{"compound": "the gas-phase dissociative ionization e⁻ + RuOCl2 → RuCl2 + O⁺ + 2 e⁻", "method": "PBE0-D3(BJ)//ωB97X-D3(BJ)", "remark": "not checked against measurements; a ground state's spin is unsure", "thermochemical threshold at 0 K [eV]": 17.88}
{"compound": "the gas-phase dissociative ionization e⁻ + CHF2CHF → CHF2CH + F⁺ + 2 e⁻", "system": "parent molecule: 1,2,2-trifluoroethyl radical", "method": "ωB97M-V//ωB97X-D3(BJ)", "remark": "not checked against measurements", "thermochemical threshold at 0 K [eV]": 22.66}
{"compound": "gas-phase dissociative electron attachment e⁻ + WO2(NMe2)2 → WO2(NMe2) + NMe2⁻", "method": "PBE0-D3(BJ)//ωB97X-D3(BJ)", "remark": "not checked against measurements", "thermochemical threshold at 0 K [eV]": 3.38}
{"compound": "gas-phase dissociative ionization e⁻ + ZnH(iPr) → ZnH + iPr⁺ + 2 e⁻", "method": "PBE0-D3(BJ)//ωB97X-D3(BJ)", "remark": "not checked against measurements", "thermochemical threshold at 0 K [eV]": 9.86}
{"compound": "gas-phase SiF3⁺ production via e⁻ + SiF3(OAc) → SiF3⁺ + OAc + 2e⁻", "method": "PBE0-D3(BJ)//ωB97X-D3(BJ)", "remark": "not checked against measurements", "thermochemical threshold at 0 K [eV]": 14.30}
{"compound": "gas-phase dissociative ionization e⁻ + GeMe3(StBu) → GeMe2(StBu) + CH3⁺ + 2 e⁻", "method": "B2GP-PLYP-D3(BJ)//ωB97X-D3(BJ)", "remark": "not checked against measurements", "thermochemical threshold at 0 K [eV]": 13.02}
{"compound": "electron-impact fragmentation of Ca(OH)2 gas into the positive ion Ca(OH)⁺ and the negative ion OH⁻", "method": "r2SCAN-D4//ωB97X-D3(BJ)", "remark": "not checked against measurements", "thermochemical threshold at 0 K [eV]": 8.29}
{"compound": "the gas-phase dissociative electron attachment e⁻ + SnH(OMe)2 → Sn(OMe)2 + H⁻", "method": "PBE0-D3(BJ)//ωB97X-D3(BJ)", "remark": "not checked against measurements", "thermochemical threshold at 0 K [eV]": 0.34}
{"compound": "the gas-phase dissociative electron attachment e⁻ + SnMe2F → SnMeF⁻ + CH3", "method": "r2SCAN-D4//ωB97X-D3(BJ)", "remark": "not checked against measurements", "thermochemical threshold at 0 K [eV]": 0.26}
{"compound": "gas-phase dissociative electron attachment e⁻ + Ge(O)Me → GeMe⁻ + O", "method": "B2GP-PLYP-D3(BJ)//ωB97X-D3(BJ)", "remark": "not checked against measurements", "thermochemical threshold at 0 K [eV]": 3.89}
{"compound": "gas-phase dissociative electron attachment e⁻ + SnMeEt → SnEt⁻ + CH3", "method": "ωB97M-V//ωB97X-D3(BJ)", "remark": "not checked against measurements", "thermochemical threshold at 0 K [eV]": 1.51}
{"compound": "the gas-phase ion-pair formation e⁻ + MgEt(OH) → Mg(OH)⁻ + C2H5⁺ + e⁻", "method": "r2SCAN-D4//ωB97X-D3(BJ)", "remark": "not checked against measurements", "thermochemical threshold at 0 K [eV]": 9.38}
{"compound": "electron-impact fragmentation of ZrO(OH)2 gas into the positive ion ZrO(OH)⁺ and the negative ion OH⁻", "method": "PBE0-D3(BJ)//ωB97X-D3(BJ)", "remark": "not checked against measurements", "thermochemical threshold at 0 K [eV]": 10.21}
{"compound": "gas-phase dissociative ionization e⁻ + SiEt2Cl2 → SiEtCl2⁺ + C2H5 + 2 e⁻", "method": "PBE0-D3(BJ)//ωB97X-D3(BJ)", "remark": "not checked against measurements", "thermochemical threshold at 0 K [eV]": 10.84}
{"compound": "the gas-phase dissociative electron attachment e⁻ + ZrCpMe3 → ZrMe3⁻ + Cp", "method": "r2SCAN-D4//ωB97X-D3(BJ)", "remark": "not checked against measurements", "thermochemical threshold at 0 K [eV]": 3.85}
{"compound": "dissociative (e,2e) ionization of gas-phase SbCl3(NH3) to NH3⁺ and neutral SbCl3", "method": "CCSD(T)//ωB97X-D3(BJ)", "remark": "not checked against measurements", "thermochemical threshold at 0 K [eV]": 10.51}
{"compound": "S⁻ formation via the gas-phase ion-pair process RuS + e → S⁻ + Ru⁺ + e", "method": "CCSD(T)//ωB97X-D3(BJ)", "remark": "not checked against measurements; includes a large, rough spin-orbit shift; an atom's spin-orbit lowering may be too small", "thermochemical threshold at 0 K [eV]": 9.18}
{"compound": "gas-phase dissociative ionization e⁻ + SiMe3(NCO) → SiMe2(NCO)⁺ + CH3 + 2 e⁻", "method": "PBE0-D3(BJ)//ωB97X-D3(BJ)", "remark": "not checked against measurements", "thermochemical threshold at 0 K [eV]": 10.39}
{"compound": "Mn(CO)⁻ formation through loss of neutral CO in DEA to gaseous Mn(CO)2", "method": "CCSD(T)//ωB97X-D3(BJ)", "remark": "not checked against measurements; some of this molecule's thresholds have a large triples correction; spin-contaminated", "thermochemical threshold at 0 K [eV]": 0.06}
{"compound": "gas-phase dissociative ionization e⁻ + Mn(iPr-amd) → Mn + iPr-amd⁺ (rearranged) + 2 e⁻", "system": "iPr-amd: N,N'-diisopropylacetamidinato", "method": "PBE0-D3(BJ)//ωB97X-D3(BJ)", "remark": "not checked against measurements", "thermochemical threshold at 0 K [eV]": 8.50}
{"compound": "gas-phase dissociative ionization e⁻ + IrCp(CO)(OH2) → IrCp(OH2) + CO⁺ + 2 e⁻", "method": "r2SCAN-D4//ωB97X-D3(BJ)", "remark": "not checked against measurements; a ground state's spin is unsure", "thermochemical threshold at 0 K [eV]": 16.98}
{"compound": "reaction MoSF4(g) + e⁻ → MoF4⁺(g) + S⁻(g) + e⁻", "method": "r2SCAN-D4//ωB97X-D3(BJ)", "remark": "not checked against measurements", "thermochemical threshold at 0 K [eV]": 11.31}
{"compound": "dissociative (e,2e) ionization of gas-phase CoH(CO)4 to CO⁺ and neutral CoH(CO)3", "method": "B2GP-PLYP-D3(BJ)//ωB97X-D3(BJ)", "remark": "not checked against measurements", "thermochemical threshold at 0 K [eV]": 16.27}
{"compound": "reaction TiCl2Br2(g) + e⁻ → TiCl2Br⁺(g) + Br⁻(g) + e⁻", "method": "B2GP-PLYP-D3(BJ)//ωB97X-D3(BJ)", "remark": "not checked against measurements", "thermochemical threshold at 0 K [eV]": 8.82}
{"compound": "the gas-phase dissociative electron attachment e⁻ + GeF4(OMe2) → GeF3(OMe2) + F⁻", "method": "B2GP-PLYP-D3(BJ)//ωB97X-D3(BJ)", "remark": "not checked against measurements", "thermochemical threshold at 0 K [eV]": 1.90}
{"compound": "the gas-phase dissociative electron attachment e⁻ + PH2(tBu) → PH(tBu) + H⁻", "method": "r2SCAN-D4//ωB97X-D3(BJ)", "remark": "not checked against measurements", "thermochemical threshold at 0 K [eV]": 2.63}
{"compound": "gas-phase dissociative ionization e⁻ + Hf(OMe)4(OH2) → Hf(OMe)4⁺ + H2O + 2 e⁻", "method": "B2GP-PLYP-D3(BJ)//ωB97X-D3(BJ)", "remark": "not checked against measurements", "thermochemical threshold at 0 K [eV]": 9.59}
{"compound": "gas-phase dissociative electron attachment e⁻ + GeMe(NMe2) → GeMe + NMe2⁻", "method": "CCSD(T)//ωB97X-D3(BJ)", "remark": "not checked against measurements", "thermochemical threshold at 0 K [eV]": 2.88}
{"compound": "the gas-phase dissociative ionization e⁻ + MoSF2 → MoF2⁺ + S + 2 e⁻", "method": "PBE0-D3(BJ)//ωB97X-D3(BJ)", "remark": "not checked against measurements", "thermochemical threshold at 0 K [eV]": 13.36}
{"compound": "gas-phase dissociative electron attachment e⁻ + Zr(NMe2) → Zr⁻ + NMe2", "method": "CCSD(T)//ωB97X-D3(BJ)", "remark": "not checked against measurements; a ground state's spin is unsure; an atom's spin-orbit lowering may be too small", "thermochemical threshold at 0 K [eV]": 3.32}
{"compound": "gas-phase dissociative electron attachment e⁻ + Sn(nBu)Cl3 → SnCl3 + nBu⁻", "method": "PBE0-D3(BJ)//ωB97X-D3(BJ)", "remark": "not checked against measurements", "thermochemical threshold at 0 K [eV]": 2.90}
{"compound": "gas-phase dissociative ionization e⁻ + InCpMe2 → InMe2 + Cp⁺ + 2 e⁻", "method": "r2SCAN-D4//ωB97X-D3(BJ)", "remark": "not checked against measurements", "thermochemical threshold at 0 K [eV]": 10.63}